DFT results

GGA-PBEsol gives an AlFeF₅(100) slab [Immm, orthorhombic] (3.6-Å-thick slab) an ionization energy of 5.2 eV.
GGA-PBEsol predicts that Al incorporated on the Zn sublattice (site 1 of 2) in Zn₄MgO₅ [C2/m, monoclinic] (on 1 of 12 sublattice sites) has a theoretical largest spacing between adjacent energy levels near the Fermi level of 1.275 eV and a theoretical electronic gap between occupied and empty levels of 0.000 eV. Measurements on Zn0.8Mg0.2O (alloy, wurtzite, P63mc) find an optical gap of 3.75 eV (film, 300 K, nominal composition, Mg fraction 0.1725 by EDX, Tauc plot of absorption).
GGA-PBE predicts that an AlIn₄P₅(11-20) slab [R3m, rhombohedral] (4.1-Å-thick slab) has an average distance from each atom to its closest neighbor of 2.454 angstrom, a slab thickness between the outermost nuclei of 2.648 angstrom and a shortest interatomic distance d_min of 2.308 angstrom.
GGA-PBEsol predicts that Pb₈TeSSe₆ [P2/m, monoclinic] (remark: doubtful: it relaxed to a cell whose proportions differ from the given one's by over 8%) has a ΔH_mix relative to Pb₄SSe₃ (R-3m) and Pb₄TeSe₃ (R-3m) of 7.744 meV per atom.
GGA-PBEsol gives Al₃In₂As₅ [C2, monoclinic] a hole eff. mass (directional harmonic avg.) of 0.155 m_0.
PET-OMAD-S (machine-learned potential) predicts that Zn₂Cd₃S₃Se₂ [R3m, rhombohedral] has a bulk modulus K of 61 GPa.
GGA-PBEsol predicts that the (001) face of HfGeO₄ (hafnium germanate) [P2/c, monoclinic] (7.4-Å-thick slab) has an ionization energy of 5.8 eV.
SevenNet-l3i5 (machine-learned potential) predicts that SnSiO4 [Cmmm] has a mean atomic volume of 10 Å³ per atom.
PET-OMat-S (machine-learned potential) predicts that D03-ordered Fe₃Cr has an enthalpy of mixing ΔH_mix with respect to pure Im-3m chromium and Im-3m iron of 35.62 meV per atom.
GGA-PBEsol gives a Pd₂GeSi(100) slab [Pmn2₁, orthorhombic] (5.1-Å-thick slab) a density of electronic states g(E) within roughly 0.2 eV on either side of the Fermi level of 0.379 states/eV per atom.
GGA-PBEsol gives a neutral P interstitial in Al5PAs4 [R3m] (30-atom cell) (remark: doubtful) a theoretical largest spacing between adjacent energy levels near the Fermi level of 0.445 eV.
r²SCAN gives a neutral Se vacancy in Cd₃SeTe₂ [C2, monoclinic] (supercell of 24 atoms) an average outward movement of the atoms coordinating the defect site of 0.050 angstrom and a max. displacement of host atoms of 1.219 angstrom.
optB88-vdW gives a sheet of NiClI [R3m] (2 layers) (remark: doubtful) an E_vac − EF of 4.8 eV.
WC predicts that a NbTiC₂(110) slab [P4/mmm, tetragonal] (6.6-Å-thick slab) has an E_vac − EF of 3.7 eV.
GGA-PBEsol gives Ga₂InMn₉ [P-62m, hexagonal] (remark: doubtful) a net magnetization of 0.3 μ_B/atom.
WC gives P substituting for S (next to 3 Be and 1 Zn) in BeZnS2 [P3m1] (under -3% of biaxial strain in the (0001) plane, 1 in 18) a theoretical largest spacing between adjacent energy levels near the Fermi level of 2.793 eV and a theoretical electronic gap between occupied and empty levels of 0.000 eV.